Calculated properties

| crystal | symmetry | case | theory | calculated band gap [eV] | observed |
|---|---|---|---|---|---|
| Ta$_3$Zr$_2$Fe$_2$ | C2/m | -1.2% biaxial strain in the (001) plane | GGA-PBEsol | 0.0 | - |
| ordered Ba$_{0.5}$Ca$_{0.5}$TiO$_3$ | Pmm2 | +2.4% biaxial strain in the (100) plane | PBE0+SOC | 4.8 | - |
| molybdenum hexafluoride (MoF$_6$) | P$\bar{3}$1m | - | DSH | 9.4 | - |
| Cr$_3$Ge | P6$_3$/mmc | - | HSE | 0.0 | Cr3Ge (A15, Pm-3n): band gap = 0 eV (a metal, no gap) |
| Ag$_2$HgGeSe$_4$ | Pmn2$_1$ | - | HSE | 0.6 | - |
| CdHfF6 | Fm-3m | - | HSE | 8.1 | - |
| Ta2Co2Al | P4/mbm | +3% biaxial strain in the (001) plane | TPSS | 0.0 | - |
| Ca$_2$ZnSb$_2$ | C2/m | +2% biaxial strain in the (010) plane | HSE | 0.2 | - |